Calculated properties

the aqueous cleavage of the Si-Br bond of SiH(SiH3)2-Br (a cluster model of silicon after a halogen's etch) by water (helped by HF) (3 further explicit waters, etchant at 1 mol/L, associative path) was studied in ωB97M-V/SMD//B3LYP-D4 (remark: this method missed its lab check; no saddle was found, so a constrained structure stands in for it), where its electronic energy of TS1 (Si–O bond formation) relative to the isolated reactants equals -22.1 kJ/mol.